{"formula": "orthorhombic Zr2Ru3IrSi3", "sg": "Amm2, No. 38", "xc": "PBEsol", "resistivity ρ at 300 K [μΩ·cm]": 79}
{"formula": "tetragonal Sc2ZrGa", "sg": "P4/mmm, No. 123", "xc": "PBEsol", "resistivity ρ at 300 K [μΩ·cm]": 45}
{"formula": "Y3RhAl3Sn2", "sg": "P-62m", "xc": "PBEsol", "resistivity ρ at 300 K [μΩ·cm]": 32}
{"formula": "rhombohedral Zn2Al3", "sg": "R-3m, No. 166", "xc": "r²SCAN", "resistivity ρ at 300 K [μΩ·cm]": 5}
{"formula": "W2InSi3", "sg": "P4mm", "xc": "PBEsol", "resistivity ρ at 300 K [μΩ·cm]": 33}
{"formula": "tetragonal VTa3", "sg": "P4/mmm, No. 123", "xc": "r²SCAN", "resistivity ρ at 300 K [μΩ·cm]": 20}
{"formula": "Ir2Ni", "sg": "Immm", "xc": "PBEsol", "resistivity ρ at 300 K [μΩ·cm]": 10}
{"formula": "cubic Li2RhIn", "sg": "F-43m, No. 216", "xc": "PBEsol", "resistivity ρ at 300 K [μΩ·cm]": 8}
{"formula": "TiRu7", "sg": "Fmm2", "xc": "r²SCAN", "resistivity ρ at 300 K [μΩ·cm]": 27}
{"formula": "tetragonal SrMgZrPt2", "sg": "I-4m2, No. 119", "case": "on the lattice of SrMgTiPt2", "xc": "r²SCAN", "resistivity ρ at 300 K [μΩ·cm]": 54}
{"formula": "rhombohedral LaAuCuGa", "sg": "R3m, No. 160", "xc": "PBEsol", "resistivity ρ at 300 K [μΩ·cm]": 60}
{"formula": "monoclinic HfTiCN", "sg": "P2/m, No. 10", "xc": "r²SCAN", "resistivity ρ at 300 K [μΩ·cm]": 19}